First-principles data

NiY2GeO6 [R-3] | DFT-PBEsol | stiffness matrix element C11: 288.4 GPa | stiffness matrix element C12: 174.8 GPa | stiffness matrix element C13: 88.54 GPa | stiffness matrix element C33: 214.4 GPa | stiffness matrix element C44: 34.76 GPa | maximum spin magnetic moment on a single atom: 1.550 μB